With r2SCAN, we obtain for a substitutional N impurity at the B site in AlB2-type titanium diboride (1 out of 16) a unit-cell edge length a of 3.006 Å, a lattice parameter c of 3.251 Å, an average distance from the dopant site to its 3 nearest neighbors of 1.724 Å and an atomic volume change ΔΩ/Ω0 of -0.720 %.